DFT results

According to linear response in PBEsol, LaTh₂BiSb₂ in P3̄m1, trigonal has a λ_ep of 0.26.